DFT results

r2SCAN meta-GGA run on alpha-quartz SiO2 (P3221, #154), Ge_{Si}-H_{i}, total magnetization (μB): 1 for q = 0, 0 for q = -1 (remark: it has rearranged away from the named sites; one charge is never the lowest (negative U); such values missed their lab check) finished: emission width at 0 K (electron capture at charge 0) = 0.57 eV, emission width at 0 K (hole capture at charge -1) = 0.56 eV
r2SCAN meta-GGA run on NbN (Fm-3m), under a constant hydrostatic tension of 2 GPa, in tension along [111], other stresses relaxed, stress and strain counted from the hydrostatic state (remark: in r2SCAN the structure is unstable, or nearly so, even before it's strained) finished: transverse strain (along [1-10], at 60% tensile strain) = -9.1 %
r2SCAN meta-GGA run on amorphous phase of In-Ga-Zn-O with 1:4:1 cation stoichiometry, O atom (bonded to 2 In and 1 Ga; to 2 In and 2 Ga without the defect; 2.90 Å from the defect) at an O vacancy (charge +2; the missing O was bonded to 1 In, 2 Ga and 1 Zn; nearest metals In at 2.4 Å, Ga at 2.5 Å, Zn at 2.7 Å, Ga at 2.8 Å and Zn at 3.2 Å) (remark: not checked against measurements; a learned potential made the glass; includes a lasting rearrangement of the glass; without the cell's charged background, about 0.2 eV higher per unit of positive charge; with the core hole its sign may differ) finished: initial-state O 1s binding-energy shift (relative to its element's mean in the defect-free film) = 0.02 eV, initial-state O 1s binding-energy shift (relative to the same atom without the defect) = -0.05 eV
PBEsol on HSE06 geometries run on sapphire (Al2O3), Ni_{i} center, charge +3, spin 1/2, about Ci symmetry, nucleus: Ni with 6 O at 1.85 to 1.98 Å and 2 Al at 2.27 to 2.28 Å, part of the defect and with the most spin (remark: transition-metal guests' couplings missed their lab check; the orbital term is left out, and may be large) finished: axial ⁶¹Ni hyperfine coupling b (A∥ = a + 2b) = -65.8 MHz
PBEsol ΔSCF on r²SCAN+rVV10 geometries run on bare β-Si3N4(0001), surface N atom (bonded to 3 Si; 0.4 Å below the adsorbate-free surface's top heavy atom) beside reacted CHF3 (split into CHF (on N) and 2 × F (on Si)), coverage 0.67 per nm² (remark: its lab check passed, but had no case like this; the surface is metastable, as it has a lower form; other products may be lower) finished: core-level N 1s binding energy (from the vacuum level of the adsorbate-free surface, calibrated to one measured line) = 403.48 eV, core-level N 1s binding-energy shift (relative to the substrate's own line) = 0.67 eV
RPBE//rev-vdW-DF2 run on adsorbed H on CH2CHCH2-precovered (3.8 nm⁻²) Si-terminated PtSi(011) (cell axes ordered b < a < c), periodic surface cell of 1.58 square nanometres (remark: the same calculation in rev-vdW-DF2 missed its lab check on clean surfaces) finished: formation energy (against H2(g)) = -0.40 eV, change in adsorption energy from the clean surface (positive if weaker) = 0.19 eV
TASK run on O at an interstitial site near the interface between (11-20)-oriented 4H-SiC and its SiO2 overlayer, 0.6 Å deep in the amorphous SiO2 measured from interface #1, number of Si bonds 2 for charge +2 e and 2 for charge -2 e (remark: one site in one model; its rebonding leaves an atom further out short of a bond; the defect moves or rebonds away from this site; not converged with the cell's size; its depth differs with its charge; the same calculation in HSE06 missed its lab check) finished: effective correlation energy U (charge -1) = -0.57 eV
LAK on r²SCAN geometries run on a-GaZnO (Ga:Zn = 5:1), Ga atom (neighbours O at 1.87, 1.89, 1.99, 2.04 and 2.09 Å; nearest metal Ga at 2.80 Å; 2.22 Å from the defect) at an O vacancy holding two H (charge +1; as two H on metals; the missing O was bonded to 2 Ga and 1 Zn; nearest metals Ga at 1.8 Å, Ga at 2.2 Å, Zn at 2.3 Å, Ga at 2.9 Å and Ga at 3.2 Å) (remark: a learned potential made the glass; the structure isn't a minimum in HSE06; this form is never the stable one in HSE06) finished: net s spin on the atom (in its PAW sphere) = -0.001 electrons, net p spin on the atom (in its PAW sphere) = 0.000 electrons, net d spin on the atom (in its PAW sphere) = 0.000 electrons
rev-vdW-DF2 run on H(ads) on Rh(211) carrying 1.7 preadsorbed hfac ligands per square nanometre, 1.78 nm² cell, hfac: hexafluoroacetylacetonate (remark: this method missed its lab check on clean surfaces; the layer has a lower arrangement that the search missed; the search may have missed a lower arrangement of the layer; the clean surface's cell may differ in width) finished: change in adsorption energy from the clean surface (positive if weaker) = 0.02 eV
HSE06 hybrid DFT run on c-BN, Be_{B}-H_{i}, charge -1, spin 1/2, about C3v symmetry, nucleus: N with 3 B at 1.51 to 1.54 Å and 1 Be at 1.68 Å, 1.84 Å from the atom with the most spin, mean of 3 alike (remark: this charge is never the stable one) finished: isotropic ¹⁴N hyperfine coupling a = 27.5 MHz, axial ¹⁴N hyperfine coupling b (A∥ = a + 2b) = 3.41 MHz, quadrupole coupling eQVzz/h of ¹⁴N = -1.89 MHz, field-gradient asymmetry η = 0.15, net spin on the atom (in its Voronoi cell) = 0.061 electrons, net s spin on the atom (in its PAW sphere) = 0.009 electrons
r2SCAN meta-GGA run on B substituting for Si at the Σ3 (112)[1-10] symmetric tilt grain boundary in diamond-cubic Si, substituting on the most compressed Si site, charge -1, one solute atom per 1.45 nm² (remark: not checked against measurements; no finite-size charge correction; its zero is rough, as the thin grains aren't like the bulk) finished: segregation energy from a substitutional site in bulk Si (negative if bound) = -0.26 eV
r2SCAN meta-GGA run on near-interfacial O_i defect in an a-HfO2/a-InGa3Zn2O8 stack, d = 4.1 Å into a-HfO2 (interface 2), coordination 2 Hf + 1 O for charge 0 and 5 Hf for charge -2, Fermi level at the a-InGa3Zn2O8 valence-band maximum, μ from O2 molecules (remark: one site in one model; not converged with the cell's size; its depth differs with its charge; not checked against measurements) finished: formation energy (charge -2) = 2.70 eV
r²SCAN on HSE06 geometries run on A-La2O3, Fe_{La} center, charge +1, spin 3, about Cs symmetry, nucleus: La with 7 O at 2.32 to 2.73 Å, 3.38 Å from the atom with the most spin, mean of 2 alike (remark: hardly checked against measurements for such a metal; the isotropic part lacks core polarization) finished: isotropic ¹³⁹La hyperfine coupling a = 4.81 MHz, axial ¹³⁹La hyperfine coupling b (A∥ = a + 2b) = 0.79 MHz
PBE0-D3(BJ) on r²SCAN+rVV10 geometries run on amorphous WO3, reaction W-O + H2 → W-H + H-O of one molecule with one W-O bond, at the bond with the lowest transition state found (remark: barely checked against measurements; a learned potential made the glass; its cells are open ones, with large voids; probably about 0.2 eV too low, to judge by coupled cluster on molecules; the search is unsure in glasses with a metal; reducing the cations instead may be far more favourable; the attacked bond doesn't fully break) finished: activation barrier (from the molecule's lowest state beside the bond) = 1.40 eV
r2SCAN meta-GGA run on MgZnO2 (Pmc21, #26), Ru_{Mg} center, alloy with ordered site occupancies (remark: the spin is unsure) finished: local moment on the Ru atom (charge 0, in its PAW sphere) = 3.14 μB
HSE06-D3//r²SCAN+rVV10 run on CoCp2 adsorbed on bare InP(110), molecular adsorption, coverage 0.68 nm⁻² (remark: the same calculation in r2SCAN+rVV10 missed its lab check) finished: adsorption energy (negative if bound) = -1.09 eV
B3LYP-D4/C-PCM run on the intermediate in the aqueous cleavage of the Si-O bond of Si(NH2)2(OH)-OSiH3 (a cluster model of silicon oxynitride) by H2PO4⁻, 3 further explicit waters, etchant at 1 mol/L, associative path; at this point: adduct finished: Si-O distance (bond to the leaving group) = 1.668 Å
HSE06 hybrid DFT run on gallium vacancy near the heterointerface of pseudomorphic Al0.5Ga0.5N grown on GaN(0001), d = 1.6 Å from interface 1 into Al0.5Ga0.5N, the Ga face (0001) of GaN against Al0.5Ga0.5N, 4-fold N coordination (remark: one site in one model; the defect moves or rebonds away from this site; this method missed its lab check; includes rebonding) finished: mass-weighted displacement ΔQ between the charge states (+3/0) = 11.2 amu^½ Å
r2SCAN meta-GGA run on missing O atom near the interface of a HfSiO4 film on Si(001), 0.7 Å into the amorphous HfSiO4 from interface 2, the lower (001) face of Si against HfSiO4, total charge +1, reaction: H in the O vacancy → the vacancy + H on a nearby anion (remark: one path at one site in one model; only H's modes are counted; not checked against measurements) finished: zero-point correction to the forward barrier (with hydrogen) = -0.066 eV, zero-point correction to the forward barrier (with deuterium) = -0.047 eV, zero-point correction to the reverse barrier (with hydrogen) = -0.165 eV, zero-point correction to the reverse barrier (with deuterium) = -0.117 eV, zero-point correction to the reaction energy (with hydrogen) = 0.099 eV, zero-point correction to the reaction energy (with deuterium) = 0.070 eV
r²SCAN+rVV10 run on HfO2 (amorphous, 6.7 surface F per nm²), Si atom (bonded to 4 F, and to O of the surface) of intact adsorbed SiF4, adsorbate coverage of 0.84 per nm² (remark: one small patch, and a learned potential made the glass; the surface is metastable, as it has a lower form; a bond of the surface opens) finished: shortest bond length Si-F = 1.58 Å, longest bond length Si-F = 1.76 Å, bond length Si-O (to the surface) = 1.64 Å, height above the adsorbate-free surface's top heavy atom = -1.3 Å
PBEsol on r²SCAN geometries run on Au (Fm-3m), Na migration by the vacancy mechanism, on Au's site, paired with a vacancy of Au (remark: not checked against measurements) finished: migration barrier (in all three dimensions) = 0.62 eV, top of the highest hop in which the guest moves (above the lowest guest-vacancy pair) = 0.30 eV, solute-vacancy binding energy (positive if they attract) = 0.01 eV
HSE06 hybrid DFT run on V_O near the orthorhombic HfO2(100)/amorphous Al2O3 interface, distance into orthorhombic HfO2 from interface 1: 5.9 Å, site with 3 Hf bonds (remark: one site in one model; a metastable level; this method missed its lab check) finished: vertical level above valence band of orthorhombic HfO2 (charge +1 to 0) = 5.15 eV, relaxation energy after the vertical transition (charge +1 to 0) = 1.00 eV, vertical level above valence band of orthorhombic HfO2 (charge 0 to +1) = 3.07 eV, relaxation energy after the vertical transition (charge 0 to +1) = 1.08 eV, mass-weighted displacement ΔQ between the charge states (+1/0) = 3.7 amu^½ Å
r2SCAN meta-GGA run on a-InZnO (In:Zn = 2:1), O atom (bonded to 3 In and 1 Zn at 1.98 to 2.22 Å), defect-free, melt-quenched sample 4 (remark: such values missed their lab check; a learned potential made the glass) finished: quadrupole coupling C_Q of ¹⁷O = 0.62 MHz, field-gradient asymmetry η = 0.56
HSE06 (partly with r²SCAN force constants) + T-matrix and Boltzmann transport run on 4H-SiC, Mo_{Si} center, 4H polytype, quasi-cubic silicon site, q = +1, 1 unpaired spin, without phonon-carrier scattering, defect density 1e20 cm⁻³ (remark: the same calculation in r2SCAN missed its lab check on dopants that give free carriers; the defect's scattering is probably a little low; leaves out scattering by the defect's spin or reorientation; rough, as its electronic state depends on the k-points; the force constants are rough) finished: mean phonon-defect scattering rate from the force-constant change alone (2 THz) = 0.28 ns⁻¹, mean phonon-defect scattering rate from the force-constant change alone (3 THz) = 1.5 ns⁻¹, mean phonon-defect scattering rate from the force-constant change alone (4 THz) = 5.4 ns⁻¹, mean phonon-defect scattering rate from the force-constant change alone (6 THz) = 85 ns⁻¹, mean phonon-defect scattering rate from the force-constant change alone (8 THz) = 120 ns⁻¹, mean phonon-defect scattering rate from the force-constant change alone (12 THz) = 54 ns⁻¹
r²SCAN+rVV10//rev-vdW-DF2 run on SiH2CH3 adsorbed on Si-terminated tetragonal WSi2(112) precovered with 16.9 F per nm², 1.24 nm² cell (remark: the same calculation in rev-vdW-DF2 missed its lab check on clean surfaces; the surface itself rearranges; the layer rearranges into a lower form than its reference; the layer has a lower arrangement that the search missed; may include a further rebuilding of the surface) finished: formation energy (against CH4(g), SiH4(g) and H2(g)) = 0.50 eV
RPBE//rev-vdW-DF2 run on Ir(CH2CHCH2)(CO)3* + O* → Ir(CH2CCH2)(CO)3* + OH* on Ir(111) (7.4 O/nm² precoverage), periodic surface cell of 1.61 square nanometres (remark: a ligand is bound by another atom than usual; an adsorbed state may be short-lived; the barrier may be far too high, as the path may not begin at the reactant's lowest pose) finished: activation barrier from the separately adsorbed reactants = 1.65 eV
B3LYP-D4/C-PCM run on intermediate in the aqueous cleavage of the Si-O bond of Si(OH)-O at a corner of the cube Si8O12, whose other corners bear H (a cluster model of SiO2) by HF with H3O⁺, 3 further explicit waters, etchant at 1 mol/L, its parts already together, associative path; at this point: adduct finished: Si-O distance (bond to the leaving group) = 1.657 Å, Si-F distance (new bond) = 1.780 Å, angle between the new bond and the bond to the leaving group = 88 degrees
HISS run on cubic ZnTe, Ni_{Zn} center, total magnetization (μB): 2 for q = 0, 1 for q = -1 (remark: such values missed their lab check) finished: relaxation energy (charge 0, from the geometry of charge -1) = 0.17 eV, Huang Rhys factor (charge 0, from the geometry of charge -1) = 12, effective phonon energy (charge 0, along the 0/-1 configuration coordinate) = 12 meV, relaxation energy (charge -1, from the geometry of charge 0) = 0.16 eV, Huang Rhys factor (charge -1, from the geometry of charge 0) = 12, effective phonon energy (charge -1, along the 0/-1 configuration coordinate) = 12 meV
HSE06 on r²SCAN geometries run on a-GaZnO (Ga:Zn = 1:5), Zn atom (bonded to 4 O; 3.33 Å from the defect) at an O vacancy holding one H (charge -1; as H on metal; the missing O was bonded to 1 Ga and 3 Zn; nearest metals Zn at 1.6 Å, Zn at 2.2 Å, Zn at 2.2 Å, Ga at 2.3 Å and Zn at 3.3 Å) (remark: such values missed their lab check; a learned potential made the glass; it may ionize in a larger cell; metals trap two of the electrons, and in HSE06 such forms are almost never as stable as charge +1) finished: quadrupole coupling C_Q of ⁶⁷Zn = 26.2 MHz
HISS run on complex of one oxygen vacancy and 2 fluorine atoms near the interface of amorphous Al2O3 on single-layer MoS2, at a depth of 1.5 Å in amorphous Al2O3 from interface 1 (remark: one site in one model; shallow levels aren't counted) finished: stable charge across the gap of monolayer MoS2 = 0.00 e
HSE06 hybrid DFT run on monoclinic ZrO2 (P21/c, #14), Cl_{O}-Si_{Zr}, most favourable atomic arrangement for each defect charge (remark: not checked against measurements) finished: change in formation energy at a hydrostatic volume change of -1.5% (charge +1, Fermi level at the valence band top) = 65 meV, change in formation energy at a hydrostatic volume change of +1.5% (charge +1, Fermi level at the valence band top) = -86 meV, change in formation energy at -2% biaxial strain in the (001) plane (charge +1, Fermi level at the valence band top) = -471 meV, change in formation energy at +2% biaxial strain in the (001) plane (charge +1, Fermi level at the valence band top) = 169 meV, change in formation energy at -1% strain under uniaxial stress along [100] (charge +1, Fermi level at the valence band top) = -33 meV, change in formation energy at +1% strain under uniaxial stress along [100] (charge +1, Fermi level at the valence band top) = 35 meV
r2SCAN meta-GGA run on α-AlF3, Ag_{i} center finished: Bader charge of the Ag atom (defect charge +2) = 1.33 e, Bader charge of the Ag atom (defect charge +1) = 0.79 e